First-principles data

r2SCAN with half a core hole predicts that an O atom (neighbours Ga at 1.90 Å (which has 4 O), In at 2.13 Å (5 O), In at 2.23 Å (6 O), In at 2.43 Å (6 O)) in amorphous InGaZnO4 of low density (4.75 g/cm³) (defect-free, quenched sample 8, rearranged to a lower form, 1 eV broadening, energy scale calibrated to ZnO's measured peak) (remark: such values missed their lab check; a learned potential made the glass) has an O K-edge absorption onset at a cross section of 0.25 Mb of 531.89 eV, an O K-edge XAS centroid (528–548 eV) of 538.70 eV, an O K-edge XANES peak energy (peak 1 of 3) of 535.8 eV, an O K-edge XAS peak position (peak 2 of 3) of 540.2 eV and an E_peak (O K-edge absorption, peak 3 of 3) of 546.1 eV.

r2SCAN with a full core hole predicts that an O atom (of a hydroxyl; neighbours Zn at 2.08 Å (which has 4 O), In at 2.15 Å (6 O), In at 2.32 Å (6 O); H at 0.999 Å; 1.0 Å from the defect) at interstitial H (charge +1; as a hydroxyl; nearest metals In at 2.5 Å, Zn at 2.5 Å, Zn at 2.8 Å, In at 2.9 Å and In at 3.0 Å) in amorphous In-Ga-Zn oxide (In:Ga:Zn = 3:2:1) (1 eV broadening, energy scale calibrated to ZnO's measured peak) (remark: such values missed their lab check; a learned potential made the glass) has an O K-edge absorption onset at a cross section of 0.25 Mb of 532.94 eV, an O K-edge XAS centroid (528–548 eV) of 539.55 eV, an O K-edge XANES peak energy (peak 1 of 3) of 534.3 eV, an O K-edge XAS peak position (peak 2 of 3) of 539.3 eV and an E_peak (O K-edge absorption, peak 3 of 3) of 545.2 eV.